the reaction Ir(MeCp)(cod)(g) + 14 NH3(g) → Ir(s) + 14 HCN(g) + 47/2 H2(g) (cod: 1,5-cyclooctadiene) was studied in ωB97M-V with measured sublimation enthalpies (remark: this method missed its lab check), where its ΔH_rxn(298 K) equals 25.89 eV. the reaction Ru(CH2CHCH2)2(cod)(g) + 6 HCHO(g) → Ru(s) + 7 C2H2(g) + 6 CO(g) + 10 H2(g) (cod: 1,5-cyclooctadiene) was studied in CCSD(T) with measured sublimation enthalpies, where its ΔH_rxn(298 K) equals 14.46 eV. Within ωB97M(2) with measured sublimation enthalpies, the reaction Rh(CH2CHCH2)(CO)2(g) + 17/4 O2(g) → Rh(s) + 3 CO2(g) + 2 CO(g) + 5/2 H2O(g) (remark: the same calculation in ωB97M-V missed its lab check) is found to have a ΔH_rxn(298 K) of -18.18 eV. the reaction MoO2Br2(g) + CH3OH(g) → Mo(s) + HCHO(g) + O2(g) + 2 HBr(g) was studied in CCSD(T) with measured sublimation enthalpies, where its ΔH_rxn(298 K) equals 5.54 eV. Within ωB97M-V with measured sublimation enthalpies and rev-vdW-DF2's formation energy of the solid, the reaction Co(acac)3(g) + SiH4(g) → CoSi(s) + 9/4 CH3CHCHC(CH3)O(g) + 15/4 CO(g) + 7/2 H2(g) (acac: acetylacetonate) (remark: this method missed its lab check) is found to have a ΔH_rxn(298 K) of 2.82 eV. the reaction Mo(C6H6)2(g) + 2 SiH3N(CH3)2(g) → MoSi2(s) + 2 C6H6(g) + 2 CH3NCH2(g) + 4 H2(g) was studied in ωB97M-V with measured sublimation enthalpies and rev-vdW-DF2's formation energy of the solid (remark: this method missed its lab check), where its ΔH_rxn(298 K) equals -1.03 eV. the reaction RuH2(PF3)4(g) + 18 AlH3(N(CH3)3)(g) → RuAl6(s) + 12 AlH2F(g) + 18 N(CH3)3(g) + 10 H2(g) + 4 PH3(g) was studied in CCSD(T) with measured sublimation enthalpies and rev-vdW-DF2's formation energy of the solid, where its ΔH_rxn(298 K) equals 1.29 eV. the reaction 3 AlH3(N(CH3)3)(g) + Ni(CO)4(g) → NiAl3(s) + 3 N(CH3)3(g) + 4 CO(g) + 9/2 H2(g) was studied in CCSD(T) with measured sublimation enthalpies and rev-vdW-DF2's formation energy of the solid, where its ΔH_rxn(298 K) equals 0.54 eV. the reaction 3 Mo(CO)6(g) + 1/2 Si2H6(g) → Mo3Si(s) + 18 CO(g) + 3/2 H2(g) was studied in ωB97M(2) with measured sublimation enthalpies and rev-vdW-DF2's formation energy of the solid (remark: the same calculation in ωB97M-V missed its lab check), where its ΔH_rxn(298 K) equals 7.60 eV. the reaction 1/2 [CoCl2]2(g) + 5/2 SiH3N(CH3)2(g) → CoSi2(s) + 1/2 SiCl4(g) + 5/2 HN(CH3)2(g) + 5/2 H2(g) was studied in ωB97M(2) with measured sublimation enthalpies and rev-vdW-DF2's formation energy of the solid (remark: the same calculation in ωB97M-V missed its lab check), where its ΔH_rxn(298 K) equals -2.65 eV. Within ωB97M(2) with measured sublimation enthalpies and rev-vdW-DF2's formation energy of the solid, the reaction NbI5(g) + 13/2 SiH3Cl(g) → NbSi2(s) + 5/4 SiI4(g) + 13/4 SiH2Cl2(g) + 13/2 H2(g) (remark: the same calculation in ωB97M-V missed its lab check) is found to have a ΔH_rxn(298 K) of -2.88 eV. the reaction Ni(dmap)2(g) + 2/3 Si3H8(g) → NiSi2(s) + 2 CH3N(CH3)CH2C(CH3)O(g) + 11/3 H2(g) (dmap: 1-dimethylamino-2-propoxide) was studied in ωB97M(2) with measured sublimation enthalpies and rev-vdW-DF2's formation energy of the solid (remark: the same calculation in ωB97M-V missed its lab check), where its ΔH_rxn(298 K) equals -0.01 eV. Within ωB97M-V with measured sublimation enthalpies and rev-vdW-DF2's formation energy of the solid, the reaction 5/2 [AlCl3]2(g) + TiF4(g) + 13/2 H2(g) → Al3Ti(s) + 2 AlClF2(g) + 13 HCl(g) (remark: this method missed its lab check) is found to have a ΔH_rxn(298 K) of 15.15 eV.